According to r²SCAN on r²SCAN+rVV10 geometries, a surface Ru atom (bonded to 9 Ru, and to O of the adsorbate; 1.2 Å below the adsorbate-free surface's top heavy atom; one of 3 alike) beside reacted RuO4 (split into O2Ru (on Ru) and 2 × O (on Ru)) on Ru(0001) with one hcp-bound O atom per four top-layer Ru atoms (2×2 periodicity) (coverage 0.99 per nm²) (remark: other products may be lower) has a ground-state partial charge on Ru from Bader analysis of 0.27 e, a Bader charge on core-ionised Ru, counting the hole's positive charge of -0.05 e and a range (max − min) of Ru 3d5/2 shifts over like atoms in the initial-state approximation of 0.11 eV.